Computed values

PBEsol ΔSCF on r2SCAN+rVV10 geometries predicts that a Sb atom (in C2H5OSb; bonded to O, and to 2 O of the surface) of the adsorbed product of the step O-H* + O-Sb(OEt)2* → (O)2Sb(OEt)* + EtOH (earlier: Sb(OEt)3 binds at O-H and loses OEt as EtOH) on a-SiO2 functionalized with OH at 4.1 groups/nm² (coverage 0.69 × 10¹⁴ cm⁻²) (remark: not checked against measurements; one small patch, and a learned potential made the glass; the surface is metastable, as it has a lower form; the product may have lower forms; less sure, as electrons probably drifted into a level that the hole pulls down) has a core-level Sb 3d5/2 binding-energy shift (relative to Sb bonded to 3 O in gaseous Sb(OEt)3) of 0.47 eV.